Computed values

Calculations on the Nb-Ag compound Nb2Ag (I4/mmm, tetragonal) with AM05 yield an atomic volume of 17.3 A^3/atom.
With SevenNet-l3i5 (machine-learned potential), we obtain for TiOsIn2 (F-43m) a heat of formation of 0.23 eV per atom.
Calculations on the Ir-Nb-V compound Ir4NbV3 (I4/mmm, tetragonal) with DFT (r2SCAN) yield a DOS within ~0.2 eV of E_F of 1.002 states/eV per atom.
With revTPSS, we obtain for MoRu (Pm-3m) (on the lattice of VRu) a DOS within ~0.2 eV of E_F of 1.807 states/eV per atom and a ⟨v_F⟩ of 3.794 10⁵ m/s.
With evGW0@r2SCAN, we obtain for Na2HgCl4 (sodium mercury chloride) (Cmmm, orthorhombic) a calculated band gap E_g of 5.07 eV.
With PET-OMAD-S+D3(BJ) (machine-learned potential), we obtain for Al2SSe2 (Imm2, orthorhombic) (remark: without LO-TO splitting) an ω_max(Γ) of 488 1/cm.
With DFT-PBEsol, we obtain for B4 MgSe ((0001) biaxial strain, ε = +1%) a strain energy of 1.156 meV per atom and an average in-plane normal stress (+ tensile, − compressive) of 0.702 GPa.
Calculations on BeO (beryllium oxide) (P4_2/mnm, tetragonal) (uniaxial strain ∥ [100]: +1.5%) with HISS yield a calculated band gap E_g of 10.25 eV. In the lab, unstrained BeO (adamantine) shows a band gap of 10.5 eV (300 K).